Sc2In2GaN5 (space group Immm), (0 1 0) surface plane, 6.8 Å film; BEEF-vdW; ionization potential: 4.4 eV
Sr2NH (space group R-3m), (11-20) surface, 13.2 Å film; MVS; ionization potential: 2.4 eV
K2CdGeSe4 (space group I-4), (100) surface, 3.8 Å film; HISS; ionization potential: 6.0 eV
MgIn2As2 (space group P63/mmc), (11-20) surface plane, 8.1 Å film; hybrid DFT (HSE06); ionization potential: 4.5 eV
Sr5N2S2 (space group C2/m), (1 0 0) surface plane, 11.3 Å film; r²SCAN+D3(BJ)+SOC; ionization potential: 3.2 eV
Zn4SSe3 (space group Cm), (0 1 0) surface plane, 3.9 Å film; hybrid DFT (HSE06); ionization potential: 6.5 eV
HgSbTeI (space group Cm), (0 1 0) surface plane, 6.4 Å film; HISS; ionization potential: 5.6 eV
CuAlTe2 (space group Pm), freestanding sheet, 3 layers; HISS; ionization potential: 5.2 eV